NbRh2Pt (space group P4/mmm), neutral Rh-on-Nb antisite, 32-atom cell
functional: PBEsol
density of states within about 0.4 eV of the Fermi energy: 0.818 states/eV per atom

monoclinic TaSe3 (space group P21/m, No. 11)
functional: rVV10
density of states within about 0.4 eV of the Fermi energy: 0.197 states/eV per atom

LaCuO3 (space group R-3c)
functional: r2SCAN
density of states within about 0.4 eV of the Fermi energy: 0.244 states/eV per atom

CoAl7 (space group P2/m), Ge substituting for Al (site 2 of 5), 3.57% Ge
functional: WC
density of states within about 0.4 eV of the Fermi energy: 0.453 states/eV per atom

rock-salt HfN
functional: vdW-DF-C09
density of states within about 0.4 eV of the Fermi energy: 0.278 states/eV per atom

Ca2Rh3Zn (space group R-3m), neutral Rh-on-Zn antisite, 24-atom cell
functional: rev-vdW-DF2
density of states within about 0.4 eV of the Fermi energy: 0.780 states/eV per atom

hexagonal V2IrC (space group P63/mmc, No. 194), O(i)[0] center, 32-atom cell
functional: mTASK
density of states within about 0.4 eV of the Fermi energy: 0.542 states/eV per atom

monoclinic Zr3MoRu2Si3 (space group Cm, No. 8), v(Zr)[0] center (site 1 of 2), 27-atom cell
functional: PBEsol
density of states within about 0.4 eV of the Fermi energy: 0.583 states/eV per atom

orthorhombic Pd2O3 (space group Cmmm, No. 65), v(Pd)[0] center (site 2 of 3), 30-atom cell
functional: PBEsol
density of states within about 0.4 eV of the Fermi energy: 0.473 states/eV per atom

tetragonal MoIr2Al (space group P4/mmm, No. 123), Ru(Ir) center, 1 in 16
functional: PBEsol
density of states within about 0.4 eV of the Fermi energy: 0.358 states/eV per atom

orthorhombic GaAl4Se7 (space group Pmn21, No. 31)
functional: r2SCAN+SOC
remark: doubtful: the average over energy may be far from the value at the Fermi level itself, and can even change the other way
density of states within about 0.4 eV of the Fermi energy: 0.229 states/eV per atom

orthorhombic Co5Ga3 (space group Cmmm, No. 65)
functional: r2SCAN
density of states within about 0.4 eV of the Fermi energy: 0.523 states/eV per atom
spin polarisation in the vicinity of the Fermi level: -24.84 %
largest on-site spin moment: 2.188 μ_B